compound; space group; system; theory; calculated band gap [eV]
B19 VPt; Pmma; +0.8% uniaxial strain along [010]; r²SCAN; 0.00